Computed values

The (010) surface of Ti5FeN6 in C2/m (8.9 Å film) was studied in DFT (PBEsol) (remark: not the ground state), where its surface energy γ equals 2.9 J/m².